Simulation summary

* TiTaWSi₆ [No. 3]: r2SCAN density of states within about 0.2 eV of the Fermi energy 0.314 states/eV per atom
* Ga₂Al₂GeO₈ [No. 12]: PBEsol electron effective mass 0.33 m₀
* ordered Ti₀.₅Zr₀.₅N [No. 187], ε_biax = +2% in the (101̄0) plane: LDA volume per atom 10.7 Å³ per atom
* ordered GaSe₀.₆₂₅S₀.₃₇₅ [No. 156]: r2SCAN+D3(BJ) volume per atom 23.4 Å³ per atom
* KNbO3 [Pm-3m]: PBEsol unit cell dimension a 3.986 Å, theoretical density 4.719 g/cm^3, mean distance to the closest neighbouring atom 2.158 Å; vs observed: a = 4.01 Å (perovskite), density = 4.634 g/cm³ (cubic perovskite, calculated from crystal structure)
* ordered BiIn₀.₅Ga₀.₅O₃ [No. 146]: PBEsol theoretical density 8.448 g/cm^3, mean distance to the closest neighbouring atom 2.098 Å, unit cell dimension a 5.670 Å, c lattice constant 14.79 Å, mean bond length between the Bi site and its 6 nearest neighbours 2.385 Å
* Pt₃Ni₃Pb₂ [No. 115]: vdW-DF-C09 (remark: doubtful) density of states within about 0.2 eV of the Fermi energy 0.386 states/eV per atom
* In3ScAl2N6 [P31m]: HSE06 theoretical minimum direct band gap 2.464 eV